Calculated properties

Q: What does r2SCAN + SOC give for cubic KNbO3?
A: The valence-band ΔSO is 0.019 eV, the spin splitting of the valence band is 0.00 meV, the valence-band spin-splitting strength αv is 0.00 eV Å, the CB split-off energy is 0.12 eV and the magnitude of the conduction-band spin splitting is 0.00 meV.

Task: estimate the r2SCAN + SOC result for MgHgSe2 (space group Cm).
Answer: valence-band ΔSO 0.29 eV, spin splitting of the valence band 7 meV, valence-band spin-splitting strength αv 0.33 eV Å, magnitude of the conduction-band spin splitting 0.00 meV and spin-splitting parameter α of the conduction band 0.07 eV Å

Task: estimate the r2SCAN + SOC result for RbNbBr3Cl3 (space group R3m, #160).
Answer: valence-band ΔSO 0.21 eV, spin splitting of the valence band 0.00 meV and magnitude of the conduction-band spin splitting 0.00 meV

Q: What does r2SCAN + SOC give for Sr2InSbO6 (space group Fm-3m, #225)?
A: The valence-band ΔSO is 0.018 eV, the spin splitting of the valence band is 0.00 meV, the valence-band spin-splitting strength αv is 0.00 eV Å, the magnitude of the conduction-band spin splitting is 0.00 meV and the spin-splitting parameter α of the conduction band is 0.00 eV Å.

Q: What does r2SCAN + SOC give for cubic Na3Sb?
A: The valence-band ΔSO is 0.54 eV, the spin splitting of the valence band is 0.00 meV, the valence-band spin-splitting strength αv is 0.00 eV Å, the magnitude of the conduction-band spin splitting is 0.00 meV and the spin-splitting parameter α of the conduction band is 0.00 eV Å.

Q: What does r2SCAN + SOC give for half-Heusler TiCoSb (space group F-43m, #216)?
A: The valence-band ΔSO is 0.055 eV, the spin splitting of the valence band is 0.00 meV, the magnitude of the conduction-band spin splitting is 5 meV and the spin-splitting parameter α of the conduction band is 0.10 eV Å.

Task: estimate the r2SCAN + SOC result for wurtzite BeTe (space group P63mc).
Answer: valence-band ΔSO 0.94 eV, spin splitting of the valence band 0.00 meV, magnitude of the conduction-band spin splitting 0.00 meV and spin-splitting parameter α of the conduction band 0.17 eV Å

Q: What does r2SCAN + SOC give for CsRb2TeF (space group P4/mmm, #123)?
A: The valence-band ΔSO is 0.68 eV, the spin splitting of the valence band is 0.00 meV, the valence-band spin-splitting strength αv is 0.00 eV Å, the magnitude of the conduction-band spin splitting is 0.00 meV and the spin-splitting parameter α of the conduction band is 0.00 eV Å.

Q: What does r2SCAN + SOC give for MgZn3Te4 (space group I-42m)?
A: The valence-band ΔSO is 0.85 eV, the spin splitting of the valence band is 0.00 meV, the magnitude of the conduction-band spin splitting is 0.00 meV and the spin-splitting parameter α of the conduction band is 0.06 eV Å.

Q: What does r2SCAN + SOC give for Li2HfS3 (space group C2/c, #15)?
A: The valence-band ΔSO is 0.16 eV, the spin splitting of the valence band is 0.00 meV, the valence-band spin-splitting strength αv is 0.00 eV Å, the magnitude of the conduction-band spin splitting is 0.00 meV and the spin-splitting parameter α of the conduction band is 0.00 eV Å.

Task: estimate the r2SCAN + SOC result for KAg3ZrS4 (space group P-43m).
Answer: valence-band ΔSO 0.071 eV, spin splitting of the valence band 0.00 meV and magnitude of the conduction-band spin splitting 0.00 meV

Task: estimate the r2SCAN + SOC result for CsRbPdBr4 (space group Pmmm, #47).
Answer: valence-band ΔSO 0.29 eV, spin splitting of the valence band 0.00 meV, valence-band spin-splitting strength αv 0.00 eV Å, magnitude of the conduction-band spin splitting 0.00 meV and spin-splitting parameter α of the conduction band 0.00 eV Å